RuO(OH)* → RuO₂* + H* on Ru(101̄5) / harmonic transition-state theory on r2SCAN+rVV10//rev-vdW-DF2 (remark: the same calculation in rev-vdW-DF2 missed its lab check on barriers) / log10 of the forward rate constant in s⁻¹ at 200 °C: 5.6 / log10 of the forward rate constant in s⁻¹ at 300 °C: 6.9 / log10 of the forward rate constant in s⁻¹ at 400 °C: 7.8 / log10 of the reverse rate constant in s⁻¹ at 300 °C, per site at unit coverages: 3.5
Mo(NH₃)(CO)_ads → Mo(NH₃)_ads + CO_ads on Mo₂N(001) (β phase, Mo/N surface termination) / harmonic transition-state theory on r2SCAN+rVV10//rev-vdW-DF2 (remark: the same calculation in rev-vdW-DF2 missed its lab check on barriers) / log10 of the forward rate constant in s⁻¹ at 200 °C: 7.0 / log10 of the forward rate constant in s⁻¹ at 300 °C: 8.0 / log10 of the forward rate constant in s⁻¹ at 400 °C: 8.8 / log10 of the reverse rate constant in s⁻¹ at 300 °C, per site at unit coverages: 9.4